We ran r2SCAN with semicore states on a Ga atom (bonded to 5 O at 1.92 to 1.98 Å) in amorphous In-Ga-O with In:Ga = 2:1 (defect-free quenched configuration #8) (remark: such values missed their lab check; a learned potential made the glass) and found that its ⁷¹Ga NMR quadrupolar coupling parameter C_Q is 22.3 MHz. We ran DD-PBE0 on HSE06 geometries on Ga on Si's site next to P on Si's site in α-quartz SiO2 (P3221) (charge +1, spin 1/2, about C1 symmetry, nucleus: P with 4 O at 1.50 to 1.54 Å, part of the defect, 4.32 Å from the atom with the most spin) (remark: HSE06, which gave the structure, may spread the hole too far; the isotropic part lacks core polarization) and found that its ³¹P Fermi contact hyperfine constant is -1.52 MHz and its ³¹P dipolar HFC A_dip (A∥ = A_iso + 2A_dip) is 0.30 MHz. We ran PBEsol on HSE06 geometries on Bi substituting for Si in beta-silicon nitride (charge 0, spin 1/2, about Cs symmetry, nucleus: Si with 4 N at 1.69 to 1.76 Å, 3.97 Å from the atom with the most spin) (remark: this charge is never the stable one) and found that its N↑ − N↓ in the atom's Voronoi cell is 0.006 electrons. We ran r²SCAN on an O atom (bonded to 3 Ga; 2.69 Å from the defect) at an O vacancy holding two H (charge +2; as one H on metal and a hydroxyl; the missing O was bonded to 2 Ga; nearest metals Ga at 1.8 Å, Ga at 2.0 Å, Ga at 2.7 Å, In at 3.3 Å and In at 3.5 Å) in amorphous In-Ga-O with In:Ga = 1:2 (remark: not checked against measurements; a learned potential made the glass; without the cell's charged background, about 0.2 eV higher per unit of positive charge; with the core hole its sign may differ) and found that its initial-state contribution to the O 1s binding energy shift from the average over O atoms in the defect-free film is 0.47 eV and its initial-state O 1s core-level binding energy shift relative to the same atom in the defect-free structure is 0.32 eV. We ran r²SCAN on S in an interstitial position in tantalum metal (Ta) (P4₂/mnm, #136) (lowest-energy site, S coordinated by 7 Ta) and found that its Bader charge on S is -1.59 e and its Bader atomic volume of sulfur is 15.7 Å^3. We ran BEEF-vdW on rev-vdW-DF2 geometries on an ordered monolayer of the sulfonic acid C4H10O3S (R-SO3H → RSO3* + ½ H2, R = butyl) on bare Ir(111) (5.24 molecules per nm², 1 per cell) (remark: not checked against measurements) and found that its bare-substrate work function is 5.72 eV. We ran harmonic transition-state theory on optB88-vdW//rev-vdW-DF2 on Ru(C2H5)Cp(CO)2_ads → Ru(CH3CH)Cp(CO)2_ads + H_ads on Ru(0001) precovered with 5.0 nm⁻² C₂H₅ (1.59 nm² surface supercell) (remark: the same calculation in rev-vdW-DF2 missed its lab check on clean surfaces' barriers; the layer rearranges into a higher form than its reference, and a lower one may exist; the search may have missed a lower arrangement of the layer; any barrier to entering the layer is left out; may be too fast, as any rise to the separated fragments isn't counted) and found that its base-10 logarithm of the reaction probability per incident gas molecule at 300 °C, if not blocked by the layer is -1.2. We ran DD-PBE0 on HSE06 geometries on Mg substituting for Ge in quartz-type germania (q = +2, S = 2, approximate C1 symmetry) (remark: a lower, rearranged state exists; the ground state is unsure) and found that its total germanium spin population is -0.04 electrons, its total magnesium spin population is -0.01 electrons and its total oxygen spin population is 4.04 electrons.